Computed values

Crystal, Symmetry, Case, Theory, Remark, "Direct multiphonon hole capture cross-section at 300 K, charge state 0 [cm²]"
β-Si3N4, P63/m, "C on Si's site next to a vacancy of N, on the N site with 3 Si neighbours at a mean 1.73 Å, net spin 0 μB at charge +1 and 1 μB at charge 0", r2SCAN + one-dimensional multiphonon theory with HSE06 coupling, "such values missed their lab check badly, and real capture can be far faster", 3.7e-18